DFT results

transition-state theory on PBEsol gives a single palladium adatom at the B-type step edge, with its triangular microfacet, on platinum (111) (remark: the same calculation in r2SCAN+rVV10 missed its lab check on barriers) a per-path rate constant for adatom hopping on the terrace at 25 °C of 7.1e+08 s⁻¹, a per-path rate constant for adatom hopping on the terrace at 100 °C of 3.5e+09 s⁻¹, a per-path rate constant for adatom hopping on the terrace at 250 °C of 2.2e+10 s⁻¹ and a per-path rate constant for adatom hopping on the terrace at 400 °C of 6.1e+10 s⁻¹.
transition-state theory on r2SCAN+rVV10 with PBEsol's prefactor predicts that a single Sb adatom at a B step (with a triangular microfacet) of Pd(111) (remark: this method missed its lab check on barriers; the slab's magnetism may be an artefact; only a scale, as the barrier is under 3 kT) has a per-path rate constant for adatom hopping on the terrace at 250 °C of 1.2e+11 s⁻¹ and a per-path rate constant for adatom hopping on the terrace at 400 °C of 2.3e+11 s⁻¹.
transition-state theory on r2SCAN+rVV10 with PBEsol's prefactor gives a single Mn atom adsorbed at a close-packed step of Rh(100) (remark: this method missed its lab check on barriers; the program warned about an electronic state; the slab's magnetism may be an artefact) a per-path rate constant for adatom hopping on the terrace at 25 °C of 34 s⁻¹, a per-path rate constant for adatom hopping on the terrace at 100 °C of 5500 s⁻¹, a per-path rate constant for adatom hopping on the terrace at 250 °C of 1.9e+06 s⁻¹ and a per-path rate constant for adatom hopping on the terrace at 400 °C of 4.6e+07 s⁻¹.
transition-state theory on RPBE with PBEsol's prefactor gives a lone Al adatom at a square-microfaceted A step on Ti(0001) (remark: the same calculation in r2SCAN+rVV10 missed its lab check on barriers; only a scale, as the barrier is under 3 kT) a per-path rate constant for adatom hopping on the terrace at 400 °C of 3.4e+11 s⁻¹.
transition-state theory on r2SCAN+rVV10 with PBEsol's prefactor predicts that a single Ru atom adsorbed at a close-packed step of Nb(110) (remark: this method missed its lab check on barriers; the adatom is metastable, as it's lower once it enters or rearranges the surface; the program warned about an electronic state; the slab's magnetism may be an artefact) has a per-path rate constant for adatom hopping on the terrace at 25 °C of 43000 s⁻¹, a per-path rate constant for adatom hopping on the terrace at 100 °C of 1.4e+06 s⁻¹, a per-path rate constant for adatom hopping on the terrace at 250 °C of 7.6e+07 s⁻¹ and a per-path rate constant for adatom hopping on the terrace at 400 °C of 6.9e+08 s⁻¹.